Computed values

Crystal  Symmetry  Functional  CBM effective mass [m_0]
ScSbTe3  Pnma  r2SCAN+rVV10  0.64
BaYBO4  P2_1/m  r2SCAN  1.10
RbCdIrCl6  P312  r2SCAN+rVV10  5.50
GdIrCl6  C2  r2SCAN+rVV10  3.10
C22H18N4O2S2  P-1  r2SCAN+rVV10  2.50
Li3LaSe3  R-3  r2SCAN  1.40
TlBiCr2O8  P-3  r2SCAN  1.60
RbTlMgBr6  P312  r2SCAN+rVV10  0.85
AgTiF6  C2/m  r2SCAN+rVV10  37.00
C12H23N2P  Cmc2_1  r2SCAN+rVV10  4.00
NaYCoWO6  P2_1  r2SCAN+U  9.50
BaPtO3  P6_3cm  r2SCAN  2.30
KBaRhO3  C2/m  r2SCAN  15.00
AgCuZrSe3  P2_1/m  r2SCAN  0.73
Ba2VN3  Cmcm  r2SCAN  0.51
LuRhO3 perovskite  -  r2SCAN  3.20